Relaxed structures from a DFT study of Ga on Zr's site next to Si on Zr's site in ZrO2 (P21/c)

They can include metastable forms, forms that only their symmetry keeps from distorting, and reference structures, such as a clean host or a free molecule. Many lattices were held, and may come from another functional. Learned potentials proposed many of the starting structures, and made any amorphous part.

A supercell with the defect (1 Ga, 48 O, 1 Si and 22 Zr atoms, charge -1), relaxed in r2SCAN:
72
Lattice="-6.0151 5.2249 5.2704 -6.0151 -5.2249 5.2704 3.43 0 10.5114" pbc="T T T"
O -3.467 0.994 3.35
Ga -1.851 -0.047 3.512
Zr -4.661 -2.791 4.098
Zr -4.683 2.383 4.149
O -2.983 -1.469 4.404
O -1.086 0.97 5.044
O -5.762 -1.259 5.401
O -5.771 3.972 5.472
O -0.952 -1.697 5.826
Si -2.591 -1.944 5.94
O -3.621 -3.259 5.993
O -3.906 1.688 6.026
Zr -2.215 2.806 6.382
Zr -0.064 0.067 6.803
Zr -5.128 0.252 6.785
O -3.264 -0.89 7.017
O -6.691 -3.861 7.741
O -1.52 1.338 7.738
O -6.671 1.377 7.751
O -6.2 -1.339 8.02
O -6.278 3.987 8.162
O -0.935 -1.153 8.324
O -4.302 -4.284 8.627
O -4.33 0.923 8.636
O 0.87 0.944 8.639
O -9.465 0.936 8.688
Zr -7.774 -0.274 9.007
Zr -2.636 -0.26 9.046
Zr 2.518 -0.219 9.008
Zr -5.591 -2.916 9.451
Zr -5.602 2.368 9.463
O -3.88 -1.736 9.732
O -9.004 -1.709 9.753
O -3.907 3.57 9.771
O -6.971 1.044 10.322
O -1.947 1.269 10.372
O -6.664 -1.435 10.676
O -1.581 -1.297 10.739
O -4.831 -3.601 11.304
O -4.728 1.666 11.292
O 0.413 1.693 11.254
Zr -3.156 -2.416 11.648
Zr -3.088 2.847 11.609
Zr -0.846 0.235 12.025
Zr -11.088 0.247 12.1
Zr -6.029 0.256 12.072
O 0.871 -0.859 12.337
O -9.412 -0.899 12.362
O -4.315 -0.922 12.385
O -4.297 4.279 12.404
O -2.395 1.354 13.011
O -2.392 -3.871 13.05
O -7.476 1.271 13.176
O -7.091 -1.365 13.29
O -1.94 -1.322 13.29
O -1.931 3.908 13.293
O -5.128 0.976 13.93
Zr -8.603 -0.183 14.272
Zr -3.504 -0.193 14.253
Zr -6.383 -2.853 14.65
Zr -6.434 2.401 14.688
O -4.677 -1.704 14.985
O -4.657 3.521 15.027
O -2.661 -3.93 15.685
O -8.005 1.264 15.727
O -2.815 1.278 15.666
O -7.505 -1.273 15.912
O -5.641 1.724 16.589
Zr -3.918 -2.373 16.874
Zr -3.941 2.885 16.931
Zr -6.843 0.235 17.316
O -5.131 -0.906 17.6

A supercell with the defect (1 Ga, 48 O, 1 Si and 22 Zr atoms, charge -1), relaxed in HSE06:
72
Lattice="-6.0151 5.2249 5.2704 -6.0151 -5.2249 5.2704 3.43 0 10.5114" pbc="T T T"
O -3.458 1.02 3.331
Ga -1.861 -0.038 3.517
Zr -4.655 -2.795 4.109
Zr -4.68 2.386 4.149
O -3.001 -1.437 4.41
O -1.066 0.962 5.036
O -5.779 -1.259 5.411
O -5.791 3.963 5.471
O -0.963 -1.69 5.825
Si -2.599 -1.922 5.935
O -3.607 -3.243 5.972
O -3.904 1.683 6.013
Zr -2.229 2.815 6.39
Zr -0.063 0.07 6.808
Zr -5.129 0.258 6.783
O -3.273 -0.884 7.025
O -6.682 -3.851 7.74
O -1.511 1.339 7.73
O -6.66 1.383 7.741
O -6.214 -1.333 8.028
O -6.276 3.986 8.149
O -0.947 -1.155 8.328
O -4.301 -4.279 8.618
O -4.323 0.931 8.623
O 0.872 0.952 8.627
O -9.453 0.956 8.67
Zr -7.778 -0.277 9.011
Zr -2.634 -0.26 9.046
Zr 2.511 -0.219 9.006
Zr -5.585 -2.918 9.458
Zr -5.59 2.356 9.459
O -3.883 -1.726 9.746
O -9.02 -1.685 9.776
O -3.914 3.574 9.786
O -6.939 1.025 10.311
O -1.935 1.269 10.366
O -6.679 -1.45 10.684
O -1.59 -1.291 10.745
O 0.423 1.68 11.236
O -4.82 -3.608 11.293
O -4.722 1.658 11.28
Zr -3.152 -2.417 11.646
Zr -3.096 2.85 11.609
Zr -0.839 0.24 12.025
Zr -11.119 0.217 12.125
Zr -6.018 0.252 12.078
O 0.868 -0.866 12.347
O -9.428 -0.908 12.384
O -4.321 -0.938 12.4
O -4.306 4.269 12.417
O -2.383 1.353 13.002
O -2.383 -3.873 13.051
O -7.456 1.247 13.192
O -7.107 -1.369 13.299
O -1.947 -1.324 13.299
O -1.944 3.911 13.3
O -5.11 0.991 13.911
Zr -3.505 -0.197 14.249
Zr -8.608 -0.183 14.275
Zr -6.378 -2.855 14.651
Zr -6.427 2.395 14.687
O -4.688 -1.689 15.001
O -4.67 3.533 15.036
O -2.647 -3.94 15.69
O -7.996 1.268 15.727
O -2.802 1.275 15.655
O -7.522 -1.269 15.921
O -5.635 1.707 16.568
Zr -3.923 -2.368 16.875
Zr -3.953 2.884 16.922
Zr -6.842 0.236 17.323
O -5.144 -0.923 17.621

A supercell with the defect (1 Ga, 48 O, 1 Si and 22 Zr atoms, charge -1), relaxed in PBEsol:
72
Lattice="-6.0151 5.2249 5.2704 -6.0151 -5.2249 5.2704 3.43 0 10.5114" pbc="T T T"
O -3.469 0.991 3.351
Ga -1.851 -0.054 3.517
Zr -4.672 -2.799 4.095
Zr -4.686 2.377 4.151
O -2.996 -1.483 4.402
O -1.077 0.977 5.046
O -5.768 -1.257 5.399
O -5.77 3.976 5.472
O -0.945 -1.684 5.825
Si -2.593 -1.955 5.947
O -3.644 -3.274 5.996
O -3.902 1.687 6.026
Zr -2.214 2.813 6.381
Zr -0.063 0.076 6.807
Zr -5.133 0.256 6.784
O -3.274 -0.893 7.03
O -6.677 -3.852 7.739
O -1.518 1.338 7.739
O -6.667 1.379 7.75
O -6.204 -1.337 8.02
O -6.277 3.984 8.157
O -0.933 -1.158 8.325
O -4.296 -4.286 8.632
O -4.327 0.92 8.635
O 0.87 0.939 8.643
O -9.466 0.936 8.686
Zr -7.774 -0.279 9.007
Zr -2.629 -0.266 9.047
Zr 2.522 -0.227 9.01
Zr -5.588 -2.919 9.452
Zr -5.595 2.359 9.458
O -3.878 -1.737 9.737
O -9.006 -1.709 9.756
O -3.903 3.565 9.772
O -6.971 1.049 10.322
O -1.944 1.268 10.372
O -6.665 -1.428 10.673
O -1.581 -1.293 10.738
O -4.83 -3.595 11.307
O -4.727 1.668 11.291
O 0.413 1.696 11.256
Zr -3.152 -2.408 11.648
Zr -3.086 2.855 11.61
Zr -0.85 0.243 12.022
Zr -11.084 0.259 12.1
Zr -6.027 0.259 12.071
O 0.866 -0.859 12.334
O -9.414 -0.901 12.367
O -4.317 -0.921 12.387
O -4.295 4.283 12.405
O -2.393 -3.871 13.049
O -2.393 1.355 13.011
O -7.472 1.265 13.179
O -7.09 -1.368 13.288
O -1.946 -1.325 13.286
O -1.932 3.906 13.293
O -5.123 0.979 13.924
Zr -8.597 -0.192 14.275
Zr -3.503 -0.199 14.252
Zr -6.383 -2.861 14.651
Zr -6.432 2.392 14.691
O -4.681 -1.703 14.986
O -4.656 3.517 15.026
O -2.667 -3.931 15.682
O -8 1.265 15.728
O -2.812 1.277 15.666
O -7.506 -1.27 15.912
O -5.636 1.723 16.587
Zr -3.918 -2.364 16.875
Zr -3.935 2.893 16.93
Zr -6.846 0.243 17.317
O -5.134 -0.905 17.604

A supercell with the defect (1 Ga, 48 O, 1 Si and 22 Zr atoms, charge -1), relaxed in RPBE:
72
Lattice="-6.0151 5.2249 5.2704 -6.0151 -5.2249 5.2704 3.43 0 10.5114" pbc="T T T"
O -3.486 0.968 3.371
Ga -1.845 -0.056 3.518
Zr -4.671 -2.799 4.094
Zr -4.688 2.379 4.15
O -2.973 -1.518 4.392
O -1.098 0.991 5.06
O -5.749 -1.26 5.397
O -5.754 3.974 5.469
O -0.931 -1.687 5.819
Si -2.579 -1.978 5.947
O -3.639 -3.289 6.014
O -3.908 1.697 6.042
Zr -2.202 2.804 6.373
Zr -0.065 0.072 6.803
Zr -5.126 0.25 6.786
O -3.261 -0.9 7.014
O -6.689 -3.855 7.743
O -1.53 1.341 7.745
O -6.679 1.376 7.756
O -6.187 -1.338 8.018
O -6.266 3.984 8.162
O -0.929 -1.156 8.319
O -4.301 -4.291 8.64
O -4.335 0.915 8.648
O -9.478 0.918 8.704
O 0.866 0.934 8.659
Zr -7.769 -0.272 9.007
Zr -2.634 -0.263 9.045
Zr 2.523 -0.224 9.01
Zr -5.59 -2.913 9.448
Zr -5.606 2.37 9.461
O -8.987 -1.731 9.728
O -3.874 -1.744 9.72
O -3.901 3.565 9.754
O -7.009 1.07 10.333
O -1.958 1.269 10.375
O -6.65 -1.413 10.671
O -1.573 -1.297 10.735
O -4.838 -3.59 11.318
O -4.734 1.674 11.302
O 0.402 1.71 11.275
Zr -3.084 2.853 11.606
Zr -3.159 -2.41 11.65
Zr -0.852 0.238 12.023
Zr -11.069 0.262 12.091
Zr -6.04 0.267 12.07
O -9.398 -0.891 12.341
O 0.875 -0.85 12.309
O -4.311 -0.907 12.369
O -4.289 4.294 12.385
O -2.405 -3.871 13.049
O -2.41 1.357 13.014
O -7.497 1.3 13.158
O -7.076 -1.36 13.284
O -1.934 -1.325 13.284
O -1.919 3.905 13.287
O -5.148 0.958 13.949
Zr -8.597 -0.187 14.269
Zr -3.504 -0.196 14.253
Zr -6.385 -2.855 14.652
Zr -6.439 2.4 14.689
O -4.667 -1.719 14.968
O -4.643 3.501 15.006
O -2.678 -3.932 15.684
O -8.013 1.261 15.725
O -2.826 1.274 15.673
O -7.493 -1.272 15.906
O -5.649 1.74 16.607
Zr -3.916 -2.369 16.875
Zr -3.933 2.887 16.93
Zr -6.843 0.239 17.314
O -5.117 -0.886 17.58
